* rhombohedral CaHgCl2 in R-3m, shear strain of +1.12% between the [0001] and [11-20] directions: GGA-PBEsol energy relative to the unstrained cell 0.017 meV/atom, shear stress 0.015 GPa
* monoclinic ordered In1.5Ga0.5NAs in Cm, biaxially strained by +1% in the (010) plane: GGA-PBEsol energy relative to the unstrained cell 2.116 meV/atom, mean in-plane stress, positive in tension 1.710 GPa
* rhombohedral ordered In0.25Al0.75P0.5As0.5 in R3m, biaxially strained by +1% in the (0001) plane: GGA-PBEsol energy relative to the unstrained cell 2.223 meV/atom, mean in-plane stress, positive in tension 1.540 GPa
* Li4OBr2 in I4/mmm, +2.25% uniaxial strain along [110], other dimensions held: PET-MAD-S 1.6 (machine-learned potential) energy relative to the unstrained cell 1.795 meV/atom, uniaxial stress, positive in tension 1.648 GPa
* tetragonal PtS in P4_2/m, biaxially strained by +1.5% in the (001) plane: GGA-PBEsol energy relative to the unstrained cell 5.726 meV/atom, mean in-plane stress, positive in tension 3.582 GPa
* rhombohedral Ga3AlN3P in R3m, biaxially strained by -1% in the (0001) plane: r²SCAN energy relative to the unstrained cell 3.111 meV/atom, mean in-plane stress, positive in tension -3.724 GPa
* tetragonal ordered MgS0.8Te0.2 in I-4m2, +2% (001) biaxial strain, out-of-plane dimension fixed: r²SCAN energy relative to the unstrained cell 6.999 meV/atom, mean in-plane stress, positive in tension 2.189 GPa
* AgGaTe2 in I-42d, -3% biaxial strain in the (110) plane: GGA-PBEsol energy relative to the unstrained cell 13.69 meV/atom, mean in-plane stress, positive in tension -2.448 GPa
* Mg2Hg5S7 in R3m, +4.5% shear strain between [0001] and [1-100]: PET-OMAD-S (machine-learned potential) energy relative to the unstrained cell 2.036 meV/atom, shear stress 0.600 GPa
* orthorhombic Li2MgCdBiSb in Pmm2, shear strain of +5.4% between the [001] and [100] directions: GGA-PBEsol energy relative to the unstrained cell 5.974 meV/atom, shear stress 1.417 GPa
* In2Te5 in I4/m, -3% biaxial strain in the (001) plane: GGA-PBEsol energy relative to the unstrained cell 10.08 meV/atom, mean in-plane stress, positive in tension -1.839 GPa
* trigonal ordered Cd0.25Zn0.75Se0.75Te0.25 in P3m1, uniaxial [11-20] strain of +1.5%: GGA-PBEsol energy relative to the unstrained cell 0.875 meV/atom, uniaxial stress, positive in tension 0.802 GPa
* tetragonal ordered ZnSn0.5Si0.5N2 in I-4, biaxially strained by -1% in the (001) plane: LDA energy relative to the unstrained cell 1.712 meV/atom, mean in-plane stress, positive in tension -2.443 GPa
* rhombohedral perovskite KNbO3, uniaxial [11-20] strain of +1.5%: GGA-PBEsol energy relative to the unstrained cell 0.988 meV/atom, uniaxial stress, positive in tension 2.087 GPa
* t-Se, biaxially strained by +3% in the (0001) plane: rev-vdW-DF2 energy relative to the unstrained cell 3.305 meV/atom, mean in-plane stress, positive in tension 0.726 GPa
* B2NP in P-4m2, -1.5% biaxial strain in the (110) plane: GGA-PBEsol energy relative to the unstrained cell 6.819 meV/atom, mean in-plane stress, positive in tension -8.623 GPa